low-density a-InGaZnO4 (ρ = 4.75 g/cm³), O atom (neighbours Ga at 1.85 Å (which has 4 O), Ga at 1.89 Å (4 O), Zn at 1.91 Å (3 O)), defect-free quenched configuration #2, spectral broadening 1 eV, measured ZnO peak used as the energy calibration standard | LAK with a full core hole on r2SCAN geometries (remark: such values missed their lab check; a learned potential made the glass) | X-ray absorption onset E_onset at the O K edge (0.25 Mb criterion) 532.75 eV | centroid energy of the O K-edge absorption spectrum between 528 and 548 eV 538.30 eV | O K-edge XANES peak energy (peak 1 of 2) 534.2 eV | O K-edge NEXAFS peak energy (2nd peak out of 2) 540.9 eV